Calculated properties

the reaction Ni(CH2CHCH2)Cp(g) + 6 SiH2Cl2(g) → NiSi2(s) + CpH(g) + 4 SiHCl3(g) + CH3CHCH2(g) + 3 H2(g) was studied in ωB97M-V with measured sublimation enthalpies and rev-vdW-DF2's formation energy of the solid (remark: this method missed its lab check), where its reaction enthalpy at 298 K equals -3.09 eV.
Within ωB97M-V with measured sublimation enthalpies, the reaction RuCp2(g) + 2 HCHO(g) → Ru(s) + 5 C2H2(g) + 2 CO(g) + 2 H2(g) (remark: this method missed its lab check) is found to have a reaction enthalpy at 298 K of 9.68 eV.
Within ωB97M(2) with measured sublimation enthalpies and rev-vdW-DF2's formation energy of the solid, the overall reaction W(CH3)6(g) + 2 SiH3N(CH3)2(g) = WSi2(s) + 2 CH3NCH2(g) + 4 H2(g) + 6 CH3(g) (remark: the same calculation in ωB97M-V missed its lab check) is found to have a reaction enthalpy at 298 K of 8.38 eV.
Within ωB97M(2) with measured sublimation enthalpies, the reaction MoHCp(CO)3(g) + 5 NH3(g) → Mo(s) + 5 HCN(g) + 3 CO(g) + 8 H2(g) (remark: the same calculation in ωB97M-V missed its lab check) is found to have a reaction enthalpy at 298 K of 9.79 eV.
the reaction Nb(CH3)3Cl2(g) + 3 SiH3N(CH3)2(g) → NbSi2(s) + 3 CH3NCH2(g) + SiCl2(g) + 9/2 H2(g) + 3 CH4(g) was studied in ωB97M-V with measured sublimation enthalpies and rev-vdW-DF2's formation energy of the solid (remark: this method missed its lab check), where its reaction enthalpy at 298 K equals 0.20 eV.
the reaction TiCpCl3(g) + Si2Cl6(g) + 7 H2(g) → TiSi2(s) + 5/2 C2H4(g) + 9 HCl(g) was studied in CCSD(T) with measured sublimation enthalpies and rev-vdW-DF2's formation energy of the solid, where its reaction enthalpy at 298 K equals 6.86 eV.
Within ωB97M-V with measured sublimation enthalpies, the reaction Rh(acac)(cod)(g) + 3/4 AlH3(N(CH3)3)(g) → Rh(s) + 3/4 AlH3(g) + CH2CO(g) + 23/4 C2H4(g) + 3/4 HCN(g) + CO(g) (acac: acetylacetonate, cod: 1,5-cyclooctadiene) (remark: this method missed its lab check) is found to have a reaction enthalpy at 298 K of 6.40 eV.
the reaction IrH(PF3)4(g) + 5/2 [AlCl3]2(g) + 13 H2(g) → IrAl(s) + 4 AlF3(g) + 15 HCl(g) + 4 PH3(g) was studied in ωB97M-V with measured sublimation enthalpies and rev-vdW-DF2's formation energy of the solid (remark: this method missed its lab check), where its reaction enthalpy at 298 K equals 10.25 eV.
Within CCSD(T) with measured sublimation enthalpies, the reaction Ni(PF3)4(g) → Ni(s) + 4 PF3(g) is found to have a reaction enthalpy at 298 K of 1.87 eV.
Within ωB97M(2) with measured sublimation enthalpies and rev-vdW-DF2's formation energy of the solid, the reaction Co(CH2CHCH2)(CO)3(g) + 2/3 Si3H8(g) → CoSi2(s) + CH3CHCH2(g) + 3 CO(g) + 13/6 H2(g) (remark: the same calculation in ωB97M-V missed its lab check) is found to have a reaction enthalpy at 298 K of 1.32 eV.
the reaction Pt(CH3)2(CO)2(g) + 1/3 Si3H8(g) → PtSi(s) + 2 CO(g) + 4/3 H2(g) + 2 CH3(g) was studied in ωB97M(2) with measured sublimation enthalpies and rev-vdW-DF2's formation energy of the solid (remark: the same calculation in ωB97M-V missed its lab check), where its reaction enthalpy at 298 K equals 1.74 eV.
Within CCSD(T) with measured sublimation enthalpies and rev-vdW-DF2's formation energy of the solid, the reaction 2 TaCl5(g) + 6 [Al(CH3)2Cl]2(g) → Ta2Al(s) + 11 Al(CH3)Cl2(g) + 13 CH3(g) is found to have a reaction enthalpy at 298 K of 25.76 eV.
Within ωB97M-V with measured sublimation enthalpies and rev-vdW-DF2's formation energy of the solid, the reaction Ru(Me-amd)2(CO)2(g) + SiH4(g) → RuSi(s) + 2 CH3NCCH2(g) + 2 HCN(g) + 2 CO(g) + 5 H2(g) (Me-amd: N,N'-dimethylacetamidinate) (remark: this method missed its lab check) is found to have a reaction enthalpy at 298 K of 5.47 eV.
the reaction Ir(MeCp)(chd)(g) + 9/4 CH3OH(g) → Ir(s) + 6 C2H4(g) + 9/4 CO(g) (chd: 1,3-cyclohexadiene) was studied in CCSD(T) with measured sublimation enthalpies, where its reaction enthalpy at 298 K equals 3.22 eV.
the reaction 1/2 [CoCl2]2(g) + 5/3 SiH3CH3(g) → CoSi(s) + 2/3 SiCl3CH3(g) + 5/2 H2(g) + CH3(g) was studied in ωB97M(2) with measured sublimation enthalpies and rev-vdW-DF2's formation energy of the solid (remark: the same calculation in ωB97M-V missed its lab check), where its reaction enthalpy at 298 K equals -1.14 eV.
Within CCSD(T) with measured sublimation enthalpies and rev-vdW-DF2's formation energy of the solid, the reaction MoOCl4(g) + 7/2 SiH2I2(g) → MoSi2(s) + 5/6 SiCl4(g) + 2/3 SiClI3(g) + H2O(g) + 5 HI(g) is found to have a reaction enthalpy at 298 K of -2.77 eV.
the reaction Al(CH3CH(CH2)CH3)3(g) + Ti(N(CH3)2)3Cp(g) → TiAl(s) + 5 CH3C(CH2)CH3(g) + 3 HCN(g) + 7/2 H2(g) was studied in ωB97M-V with measured sublimation enthalpies and rev-vdW-DF2's formation energy of the solid (remark: this method missed its lab check), where its reaction enthalpy at 298 K equals 6.19 eV.
the reaction TiCl4(g) + 3/2 [AlCl3]2(g) + 13/2 H2(g) → Al3Ti(s) + 13 HCl(g) was studied in ωB97M-V with measured sublimation enthalpies and rev-vdW-DF2's formation energy of the solid (remark: this method missed its lab check), where its reaction enthalpy at 298 K equals 13.55 eV.
Within ωB97M(2) with measured sublimation enthalpies and rev-vdW-DF2's formation energy of the solid, the reaction RuCp2(g) + 2.024 Al(CH3)3(g) → RuAl(s) + 1.024 Al(CH3)2Cp(g) + 4/3 CpH(g) + 47/21 CH4(g) (remark: the same calculation in ωB97M-V missed its lab check) is found to have a reaction enthalpy at 298 K of -1.06 eV.